Simulation summary

[r²SCAN] Al₄O₂(BO₄)(BO₃) (Cmc2₁), (010) face: VBM depth below vacuum = 7.8 eV
[r²SCAN+rVV10] lanthanum oxybromide (P4/nmm), (001) face: VBM depth below vacuum = 7.4 eV
[r²SCAN] calcium strontium orthosilicate (Pnma), (010) face: VBM depth below vacuum = 3.9 eV
[r²SCAN+U] Mn₂CrSbO₆ (P-1), (10-1) face: VBM depth below vacuum = 4.5 eV
[r²SCAN] Mg4CdO5 (I4/m), (001) surface: VBM depth below vacuum = 4.9 eV
[r²SCAN] Ca₂GaAlO₅ (Ima2), (010) face: VBM depth below vacuum = 6.2 eV
[r²SCAN] Nd2AlN3 (C2/c), (010) surface (remark: 4f levels left out): VBM depth below vacuum = 2.4 eV
[r²SCAN+rVV10] CdAlSbTe (R3m), (11-20) face: VBM depth below vacuum = 5.3 eV